Simulation summary

Formula, Space group, Case, Theory, Remark, Result
gallium interstitial close to the amorphous Al2O3/amorphous InGaZn4O7 interface, -, "interface 1, 1.0 Å into a-InGaZn4O7, charge +3: bonded to 5 O, charge +1: bonded to 3 O + 1 Zn", HSE06 hybrid DFT, one site in one model; the defect moves or rebonds away from this site, "net spin magnetic moment in charge state +2 1 μB; d(Ga–O), shortest bond of the Ga atom, q = +2 1.848 Å; IAO-based partial atomic charge on Ga at total charge +2 0.71 e; largest atomic Hirshfeld spin population, on Ga, charge state +2 0.40 μB"
"bare WC(0001), ending in W", -, "ordered monolayer of the thiol C12H26S (R-SH → RS* + ½ H2, R = dodecyl)", optB88-vdW on rev-vdW-DF2 geometries, "not checked against measurements; a small difference, which magnifies errors", grafting energy per additional molecule between grafting densities of 3.90 and 4.55 nm⁻² (negative = favourable) -3.6 eV; grafting energy per additional molecule between grafting densities of 4.55 and 5.47 nm⁻² (negative = favourable) -2.0 eV
"hydroxylated ZrO2(001) of the monoclinic phase, with 7.5 bridging OH groups per nm²", -, "reaction O-Zr(NMe2)3* + H2O → O-Zr(NMe2)2(OH)* + HNMe2 (co-reactant's ligand exchange; following O-H* + Zr(NMe2)4 → O-Zr(NMe2)3* + HNMe2; the grafted Zr is bonded to two O and one OH of the surface), computational cell spanning 1.07 nm^2", transition-state theory on HSE06-D3(BJ)//r2SCAN+rVV10, r2SCAN+rVV10 missed its lab check on barriers; a higher saddle may lie on the way; a lower path may exist; the barrier may be largely the molecule's release from another site, "base-10 log of the elementary-step rate constant, in s⁻¹, from the adsorbed initial state at 300 °C 7.1; base-10 log of the elementary-step rate constant, in s⁻¹, from the adsorbed initial state at 400 °C 7.9"
"aqueous conversion of [Mn(C2H5NO2)(OH)(H2O)4]²⁺ (octahedral, quintet, ligand bound by 1 carboxyl O, protonated at amine N) to [Mn(C2H5NO2)(OH)(H2O)3]²⁺ (octahedral, quintet, ligand bound by 2 carboxyl O, protonated at amine N)", -, "balanced by liquid water; ligand, in any protonation state: glycinate", r2SCAN-D4/SMD//B3LYP-D4 with no outer waters, not checked against measurements, standard Gibbs energy change at 25 °C 21.8 kJ/mol
tetragonal STO, I4/mcm, "substitutional platinum on the titanium site, charge +1, spin 1/2, about C1 symmetry, nucleus: O with 1 Pt at 1.94 Å, 1 Ti at 2.04 Å and 3 Sr at 2.66 to 2.78 Å, 1.94 Å from the atom with the most spin", HSE06 hybrid DFT, some of the distortion may be the host's own, ¹⁷O principal hyperfine coupling constant (smallest in magnitude) 10.1 MHz; intermediate-magnitude principal value of the ¹⁷O hyperfine tensor 11.3 MHz; largest-magnitude principal value of the ¹⁷O hyperfine tensor -47.8 MHz; core-polarization contribution to the ¹⁷O isotropic hyperfine coupling constant 15.8 MHz
gaseous Hf(OMe)3(OSiMe3), -, name: trimethoxo(trimethylsiloxo)hafnium, ωB97M-V//ωB97X-D3(BJ), not checked against measurements; the ion is at best metastable, adiabatic electron affinity -0.64 eV; VDE of the anion 1.21 eV
otherwise uncovered (110) surface of AlSb, -, "reaction H2(g) + Cl* → H* + HCl(g) (exchange with a surface group; the molecule's H atom bonds to the surface group's Cl atom, and the rest of the molecule stays on the surface) at a surface Al atom, with an H-terminated Sb neighbour, 1.61 nm² supercell", RPBE//r2SCAN+rVV10, not checked against measurements, "activation barrier from the start of the path 1.64 eV; ETS relative to separated reactants 1.67 eV; maximum uphill energy along the full pathway through desorption, from any state to any later one 1.67 eV"
first activated complex formed when an aqueous HF2⁻ ion breaks the titanium–oxygen bond of the TiO2 model compound Ti(OH)3-OTi(OH)3, -, "1 further explicit water, etchant at 1 mol/L, a path on which the metal first binds the new group; at this point: Ti-F forms", B3LYP-D4/C-PCM, -, d(Ti–O) for the bond to the leaving group 1.801 Å; imaginary frequency magnitude 100 cm⁻¹; incipient Ti–F bond length 2.651 Å; angle of the bond being formed to the leaving-group bond 81 °
monoclinic HfO2(001) between Ti3AlC(001) electrodes, -, Al atom (bonded to 1 O at 1.86 Å and 7 Ti at 2.79 to 3.07 Å; bonded to the added O; in the electrode's outer plane) at interstitial O (1.9 Å into the monoclinic HfO2(001) from the electrode's outer plane) in a stack, r2SCAN ΔSCF, atoms' shifts narrowly missed their lab check; one small model of the interface; the stack's own moments are left out; the frozen core made Al's shifts 12% off in test molecules, Al 2p CLS vs. the same atom with the defect absent 0.66 eV
oxidative attack of H2SO5 on the Ge–Si bond of the GeH3–SiH3 cluster model of SiGe in water, -, "3 additional explicit water molecules, 1 M preassociated etchant, single-step oxidation", LC-ωPBE-D3(BJ)/SMD//B3LYP-D4, this method missed its lab check; the change with temperature is unreliable; ωB97M-V's barriers for Ge and SiGe are far above those from measured etch rates, lg(k/s⁻¹) per bond from Eyring theory at 80 °C and c(preassociated etchant) = 1 mol/L -10.0; lg(k/s⁻¹) per bond from Eyring theory at 130 °C and c(preassociated etchant) = 1 mol/L -8.2
"F diffusion along the symmetrical [1-10] tilt boundary (Σ = 3, (112) boundary plane) in face-centred cubic Ir", -, -, r2SCAN meta-GGA, this method missed its lab check, Em of the substitutional F–Ir vacancy pair along [1-10] 1.84 eV; Em of the substitutional F–Ir vacancy pair along [11-1] 2.10 eV; diffusion barrier of interstitial F along [1-10] 0.95 eV; diffusion barrier of interstitial F along [11-1] 2.64 eV
triniobium aluminide (Nb3Al), Pm-3n, "free-standing [110] NW (diameter 0.86 nm), 24 atoms per unit cell, composition Al6Nb18, T = 300 K, transport along the wire axis", r2SCAN meta-GGA, "not checked against measurements; magnetic here, unlike the bulk, perhaps spuriously; functionals differ widely on its moments", ballistic Landauer conductance at μ − EF = -0.2 eV 1.79 G₀; ballistic Landauer conductance at μ − EF = -0.1 eV 1.27 G₀; ballistic Landauer conductance at μ − EF = +0.1 eV 1.22 G₀; ballistic Landauer conductance at μ − EF = +0.2 eV 1.37 G₀
clean Mo(110), -, "ordered monolayer of the alcohol C10H5F17O (R-OH → RO* + ½ H2, R = 1H,1H,2H,2H-perfluorodecyl), packing density 3.58 molecules/nm², 1 per supercell", BEEF-vdW on rev-vdW-DF2 geometries, not checked against measurements, SAM formation energy per molecule vs the unfunctionalized surface and gas-phase precursor (negative if exothermic) -2.26 eV; work function Φ of the uncoated substrate 4.79 eV
carbon dangling bond back-bonded to three silicon atoms near the interface of Al2O3 with the (0001) face of 4H-SiC, -, "0.9 Å into the 4H-SiC from interface 2, the C face, (000-1), of 4H-SiC against Al2O3, total charge 0, reaction: C-H + H′2 → C-H′ + HH′", HISS + transition-state theory with a kT/h prefactor, "one path at one site in one model; more than one step, with one saddle converged; the same calculation in HSE06 missed its lab check", log10 of the ZPE-corrected forward rate constant in s⁻¹ at 125 °C -7.2; log10 of the ZPE-corrected forward rate constant in s⁻¹ at 400 °C 1.2; log10 of the ZPE-corrected reverse rate constant in s⁻¹ at 125 °C -7.5; log10 of the ZPE-corrected reverse rate constant in s⁻¹ at 400 °C 1.1
amorphous GeSe2, -, "reaction Ge-Se + H2S → Ge-SH + H-Se of one molecule with one Ge-Se bond, at one 2.39 Å bond picked as typical, with the attacked Ge bonded to 4 Se, and the leaving Se to 1 Se and 1 Ge at an angle of 102° to the bond", PBE0-D3(BJ) on r2SCAN+rVV10 geometries, not checked against measurements; a learned potential made the glass; includes a lasting rearrangement of the glass, energy of the unreacted molecule adjacent to the bond vs. the isolated molecule and guest-free glass 0.63 eV
amorphous InGaO_x (In/Ga = 2/1), -, "Ga atom (bonded to 4 O at 1.83 to 1.87 Å), pristine, quenched model 8", r2SCAN meta-GGA, such values missed their lab check; a learned potential made the glass, ⁷¹Ga quadrupole coupling C_Q (eQV_zz/h) 14.7 MHz; ηQ 0.56
amorphous Ga-Zn oxide (Ga:Zn = 1:1), -, "O atom (bonded to 2 Ga and 1 Zn at 1.83 to 1.98 Å) (the higher in coupling of 2 such), defect-free, quenched sample 6", r2SCAN meta-GGA, such values missed their lab check; a learned potential made the glass, C_Q (e²qQ/h) of ¹⁷O 4.83 MHz; ηQ 0.73
gaseous YCl3(PMe3), -, name: trichloro(trimethylphosphine)yttrium, ωB97M-V without VV10//ωB97X-D3(BJ), -, permanent dipole moment 5.16 D
diamond cubic Si, Fd-3m, "Bi on Si's site next to Zn on Si's site, charge 0, spin 1/2, about Cs symmetry, nucleus: Si with 3 Si at 2.33 to 2.35 Å and 1 Bi at 2.63 Å, 6.25 Å from the atom with the most spin", DD-PBE0 on HSE06 geometries, probably depends on the cell's size, Voronoi atomic spin population ρ 0.023 electrons
aluminum nitride (AlN), -, "oxygen interstitial defect, spin-polarized, total moment 1 μB at charge state -1 and 0 μB at charge state -2, not the lowest-energy structure but a metastable one at charge state -2", HSE06 + one-dimensional multiphonon theory, "one charge is never the lowest (negative U); one vibration describes it poorly; depends on where the coupling is taken; such values missed their lab check badly, and real capture can be far faster", "direct NMP electron capture cross section, 300 K, charge state -1 3.4e-18 cm²; direct NMP electron capture cross section, 150 K, charge state -1 5.1e-19 cm²; direct NMP electron capture cross section, 450 K, charge state -1 9.6e-18 cm²; electron capture coefficient Cn at 300 K by direct multiphonon capture, initial charge state -1 7.2e-11 cm³/s; Eσ for electron capture near 300 K, initial charge state q = -1 0.07 eV"
dimolybdenum carbide (Mo2C), Pbcn, "O bound to the Mo vacancy, oxygen with 5 Mo and 2 C in its coordination shell", r2SCAN meta-GGA, -, partial charge on oxygen from Bader analysis -1.18 e; volume of the O atom's Bader basin 9.0 Å3
second transition state for cleavage of the Si-N bond in the silicon nitride cluster model Si(OH)3-NH2 by aqueous HF2⁻, -, "4 further explicit waters, etchant at 1 mol/L, associative path; at this point: Si-N breaks", B3LYP-D4/C-PCM, -, d(Si–N) for the bond to the leaving group 2.393 Å; imaginary frequency magnitude 170 cm⁻¹
a 2-atom Co cluster on bare rutile TiO2(110), -, "lowest form found, unreacted with the surface", HSE06+D3(BJ)//r2SCAN+rVV10, the same calculation in r2SCAN+rVV10 missed its lab check; an atom lies within the surface; the lowest form lies wholly beneath the top layer; another search's cluster is lower in this method; depends on the slab's thickness, "cohesive energy per atom of the adsorbed cluster, including its bonding to the surface, vs. free atoms (positive = bound) 2.15 eV"
otherwise clean InP(001)-2×4 with mixed dimers, -, "reaction AsH2C(CH3)3(g) + Cl* → AsHC(CH3)3* + HCl(g) (exchange with a surface group; the molecule's H atom bonds to the surface group's Cl atom, and the rest of the molecule stays on the surface) at a surface In atom, a neighbouring P is H-terminated, 2.77 nm² supercell", HSE06-D3(BJ)//r2SCAN+rVV10, not checked against measurements; a higher saddle may lie on the way; the barrier may be largely the molecule's release from another site, forward barrier from the adsorbed state 1.86 eV; TS energy relative to isolated reactants 0.72 eV; ΔE‡_rev (adsorbed products → TS) 0.17 eV; maximum rise in energy from any state to a later one on the full reaction and desorption profile 1.92 eV
reaction Ru(hfac)2(CO)2(g) + BH3(g) → Ru(s) + BH2OC(CF3)(CHC(CF3)(O))(g) + Hhfac(g) + 2 CO(g), -, "Hhfac: hexafluoroacetylacetone (enol), hfac: hexafluoroacetylacetonate", rev-vdW-DF2, "this method missed its lab check, putting depositions too far uphill", "ZPE-uncorrected reaction energy (electronic energies only) 0.35 eV; Gibbs reaction energy at 200 °C, all gases at 1 bar each -1.35 eV; Gibbs reaction energy at 300 °C, all gases at 1 bar each -1.69 eV; Gibbs reaction energy at 400 °C, all gases at 1 bar each -2.03 eV"
CH2CHCH adsorbed on Al/Rh-terminated RhAl(110) precovered with 4.0 Al(CH3) per nm², -, 1.01 nm² cell, rev-vdW-DF2, this method missed its lab check on clean surfaces, ΔE_form (ref. CH4(g) and H2(g)) 3.34 eV; change in adsorption energy relative to the clean surface (positive = weaker binding) 0.12 eV
aqueous cleavage of the Ti-N bond of Ti(NH2)3-NHTi(NH2)3 (a cluster model of a nitrogen-rich nitride of Ti) by water, -, "extra explicit H2O: 3, medium: pure water, reaction: hydrolysis", r2SCAN-D4/SMD//B3LYP-D4, "this method missed its lab check; the change with temperature is unreliable; the metal has fewer neighbors than in many solids, so may react far more easily than its film; the metal may hold too few waters; ωB97M-V's barriers on metals are below measured ones; forms with a further bridge, which can be much lower, were left out", decadic logarithm of the Eyring–Polanyi rate per bond in s⁻¹ at 80 °C in neat water 9.6; decadic logarithm of the Eyring–Polanyi rate per bond in s⁻¹ at 160 °C in neat water 10.2
TaN, P-6m2, "Cd on Ta's site, rich limits set by the pure elements or spontaneous vacancies, ignoring other compounds", r2SCAN meta-GGA, not checked against measurements; a structure wasn't relaxed in its final electronic state, heat of solution of bulk cadmium at the Ta-rich limit 5.56 eV; heat of solution of bulk cadmium at the N-rich limit 2.90 eV
H adatom on the mixed Ru/Si-terminated (110) surface of CsCl-type RuSi with 12.3 F per nm² preadsorbed, -, periodic surface cell of 0.97 square nanometres, rev-vdW-DF2, the surface itself rearranges; the layer rearranges into a lower form than its reference; an adsorbed state may be short-lived; the layer has a lower arrangement that the search missed; may include a further rebuilding of the surface, "shortest H-Ru distance (adsorbate H, surface Ru) 1.82 Å"
product complex of the gas-phase protolysis Rh(C2H4)2Cp + PH3 → Rh(C2H4)2(PH2) + CpH, -, total electron spin 0, ωB97X-D3(BJ), -, entropy relative to the separated reactants at 298 K and 1 bar -156.0 J/(mol K); q_Hirshfeld (first reactant fragment) 0.07 e
HfO2 on InGaZnO4 (both amorphous), -, "O atom (bonded to 1 H at 0.97 Å, 1 Ga at 1.94 Å, 1 Zn at 2.06 Å and 1 In at 2.29 Å; bonded to the added H; 5.5 Å into the amorphous InGaZnO4 from the interface) at an O vacancy with added 2 H (charge +2; 5.1 Å into the amorphous InGaZnO4 from the interface) in a stack", PBEsol ΔSCF on HSE06 geometries, atoms' shifts narrowly missed their lab check; one small model of the interface; includes a wider rearrangement of the stack; the passivant doesn't stay bonded at the defect, "O 1s CLS vs. the same atom with the defect absent 2.36 eV; O 1s core-level shift in the initial-state approximation, with respect to the same atom in the absence of the defect 1.82 eV; final-state component of the O 1s CLS vs. the same atom in the defect-free cell 0.54 eV"
AlP (F-43m) with O on 3.12% of the P sites (7.6×10²⁰ cm⁻³), -, "periodic array of neutral dopants, at the undoped r2SCAN lattice, site symmetry 3m, no spin-orbit coupling", HSE06 on r2SCAN geometries, not checked against measurements, spin magnetic moment per dopant atom 1 μB; local magnetic moment of O 0.05 μB; magnetization on the sites adjacent to O 0.16 μB